DFT results

1. Mo2S8SnV in P3m1, no. 156, bismuth-for-molybdenum substitution (Bi_Mo) (site 1 of 2), 1 in 6: HSE (remark: doubtful) net spin moment of the cell 3.619 μB